First-principles data

HSE06 on r2SCAN geometries gives a Ga atom (bonded to 5 O; to 4 O without the defect; 3.53 Å from the defect) at an O vacancy holding one H (charge +1; as H on metal; the missing O was bonded to 3 In and 1 Ga; nearest metals In at 2.0 Å, In at 2.2 Å, In at 2.3 Å, Ga at 2.9 Å and In at 3.7 Å) in amorphous indium-gallium oxide (3:1 In:Ga) (remark: such values missed their lab check; a learned potential made the glass) a C_Q(⁷¹Ga) of -32.5 MHz.

DD-RSH-CAM gives C on Bi's site in rhombohedral Bi2Te3 [R-3m] a nearest-neighbor C-Te distance (charge state 0) of 2.11 Å, an off-centre displacement of the C atom at charge 0 of 1.25 Å, a nearest-neighbor C-Te distance (charge state -1) of 2.18 Å and an off-centre displacement of the C atom at charge -1 of 0.84 Å.